First-principles data

compound  space group  case  functional  remark  result
MnSe (manganese selenide)  I-4m2  point defect Cu(Mn), site fraction 1/16  r²SCAN  -  cell length a 4.154 Å; cell length c 5.696 Å; average bond length at the dopant site (4 nearest neighbors) 2.423 Å; ΔV/V (per-atom volumes) -1.420 %
In5PAs4  Imm2  (100) surface, 6.4 Å film  HSE  -  ionization potential (IP) 5.4 eV
Y3AlS  R-3m  -  HSE  -  mean density of states in a window of roughly ±0.4 eV centred on E_F 0.488 states/eV per atom
TiMnSb (titanium manganese antimonide)  P4/nmm  (100) surface plane, film thickness 10.2 Å  BLYP  doubtful  work function φ 3.3 eV
As2OS2  C2/m  -  SevenNet-0+D3(BJ) (machine-learned potential)  -  E_form -0.5 eV atom⁻¹
LaY3O6  R3  neutral Y vacancy (site 3 of 3), 70-atom cell, from the pure elements  r²SCAN+rVV10  -  energy of formation 14.1 eV
ordered Cd0.25Hg0.75Te (11-20)  R3m  film thickness 6.9 Å  HSE  -  computed minimum direct band gap 1.554 eV
Zr-Co-Ni compound ZrCo2Ni4  I4/mmm  (101) surface plane, film thickness 7.3 Å  r²SCAN  doubtful: it includes the strain energy of another functional's geometry  γ_surf 2.4 J/m2
Co-Pd-Ni compound CoPdNi4  P4mm  -  GGA-PBEsol  -  mean density of states in a window of roughly ±0.4 eV centred on E_F 1.349 states/eV per atom; spin polarization near the Fermi level -65.50 %; Hill-averaged shear modulus G_H 102.5 GPa; isotropic Young's modulus in the Voigt–Reuss–Hill (VRH) scheme 266.8 GPa; single-crystal elastic constant C11 384.9 GPa; single-crystal elastic constant C12 109.2 GPa
Hf-Sn compound Hf5Sn4  P63/mcm  point defect Sn(Hf)× (14-fold site), in the hafnium-rich limit, using a cell of 36 atoms  r²SCAN+SOC  doubtful: it includes the strain energy of another functional's geometry  energy of formation 3.0 eV
In3Ga2N5  Cm  -  DFT-LDA  -  computed ε(lowest unoccupied) − ε(highest occupied) 0.085 eV
Mo3S3I  R-3  point defect Se(I), site fraction 1/4  DFT-LDA  doubtful: it includes the strain energy of another functional's geometry  substitution energy E_sub 0.2 eV
Sc-Zn-Al compound Sc4Zn3Al  R-3m  (11-20) surface plane, film thickness 4.7 Å  PET-OMAD-S (machine-learned potential)  -  γ_surf 1.4 J/m2
Mg4K2Cs2Sb3As  I4mm  -  DFT-LDA  doubtful: it includes the strain energy of another functional's geometry  E_form -0.7 eV atom⁻¹
half-Heusler ZnLiAs (110)  F-43m  film thickness 4.2 Å  rev-vdW-DF2  -  electron affinity 3.1 eV
TiSnPt2Se8 (titanium tin platinum selenide)  P-1  point defect Sb(Se) (site 4 of 4), site fraction 1/16  DFT-LDA  doubtful: it includes the strain energy of another functional's geometry  substitution energy E_sub 1.1 eV